Calculated properties

transition-state theory on rev-vdW-DF2//r2SCAN+rVV10 gives the reaction O-H* + Mo(NtBu)2(NMe2)2 → O-Mo(NtBu)2(NMe2)* + HNMe2 (Mo(NtBu)2(NMe2)2 = bis(tert-butylimido)bis(dimethylamido)molybdenum) at a full inhibitor layer of trimethoxy(propyl)silane (bound by Si(nPr)(OMe)3 + H* → SiC5H13O2* + CH4O; 2.8 per nm²) on amorphous SiO2 with 4.1 OH per nm² (1.45 nm² cell, gas at 10 Pa) (remark: not checked against measurements; from a constrained structure, not a true saddle; one patch of a glass that a learned potential made; the final products' energy is unknown; the slab has a lower form; with estimated vibrations) a log10 of the site-normalised net rate (s⁻¹) at 150 °C, parallel reactions not considered of -64.3, a log10 of the site-normalised net rate (s⁻¹) at 250 °C, parallel reactions not considered of -53.5 and a log10 of the site-normalised net rate (s⁻¹) at 350 °C, parallel reactions not considered of -46.2.